Calculated properties

[r2SCAN+rVV10] Sr-doped orthorhombic Pbcn HfO2 with 3.12% of cation sites doped and charge-compensating O vacancies on 1.56% of O sites, coherent with the (001) plane of the polar phase at -3% biaxial strain, in its own most stable orientation, one SQS supercell (Hf31SrO63) (remark: not checked against measurements): energy relative to the polar Pca21 film = 16.6 meV per formula unit